First-principles data

Task: estimate the r2SCAN ΔSCF result for As incorporated on the Ga sublattice in GaP (charge +2, atom: P with 1 As at 2.35 Å and 3 Ga at 2.42 Å, 2.4 Å from the defect) (remark: such values missed their lab check, which had only other elements; metastable, as the same atoms form a lower defect; one k-point can split like atoms by about 0.3 eV).
Answer: core-level P 2p binding-energy shift (relative to the perfect crystal) 1.35 eV, initial-state part of the P 2p shift (relative to the perfect crystal) 1.50 eV and final-state (screening) part of the P 2p shift (relative to the perfect crystal) -0.15 eV